Formula; Space group; System; Functional; Remark; Spring constant for stretching between gold and the closest arsenic atom [eV/Å²]; Radial force constant kr between Au and each of the 2nd to 4th closest neighbouring As atoms [eV/Å²]
zinc-blende GaAs; F-43m; Au on Ga's site, neutral, 2 unpaired electrons; r2SCAN; "rough, as its electronic state depends on the k-points; sensitive to a small gap between the defect's levels"; 6.1; 4.3